DFT results

DFT (r2SCAN) gives a N-on-O substitution paired with an O vacancy in alpha-Al2O3 (charge +1) (remark: such values missed their lab check, which had only other elements) an initial-state EB(defective) − EB(pristine) for Al 2p, averaged over 2 atoms 1.6 Å from the defect center of -0.06 eV, an initial-state Al 2p core-level shift ΔEB with respect to the perfect crystal for the atom at 2.3 Å from the defect centre of -0.22 eV, an initial-state Al 2p core-level shift ΔEB with respect to the perfect crystal for the atom at 2.5 Å from the defect centre of 0.76 eV, an initial-state Al 2p core-level shift ΔEB with respect to the perfect crystal for the atom at 3.0 Å from the defect centre of 0.14 eV and an initial-state Al 2p core-level shift ΔEB with respect to the perfect crystal for the atom at 3.1 Å from the defect centre of 0.77 eV. DFT (r2SCAN) predicts that a Ga-on-Al substitution paired with H at an interstitial site in AlN (charge -1) (remark: such values missed their lab check, which had only other elements) has an initial-state EB(defective) − EB(pristine) for Al 2p, averaged over 2 atoms 2.1 Å from the defect center of -0.62 eV, an initial-state EB(defective) − EB(pristine) for Al 2p, averaged over 2 atoms 2.6 Å from the defect center of -0.44 eV, an initial-state Al 2p core-level shift ΔEB with respect to the perfect crystal for the atom at 3.0 Å from the defect centre of -0.58 eV, an initial-state Al 2p core-level shift ΔEB with respect to the perfect crystal for the atom at 3.1 Å from the defect centre of -0.62 eV and an initial-state Al 2p core-level shift ΔEB with respect to the perfect crystal for the atom at 3.8 Å from the defect centre of -0.32 eV.